Computed values

1. rhombohedral Zn$_{3}$In$_{2}$Te$_{6}$ (10$\bar{1}$7) (space group R3): r2SCAN+rVV10 E$_{surf}$ 0.51 J m⁻²
2. rhombohedral Ca$_{2}$Mg$_{2}$Al$_{15}$ (10$\bar{1}$1) (space group R$\bar{3}$m): r2SCAN meta-GGA E$_{surf}$ 0.83 J m⁻²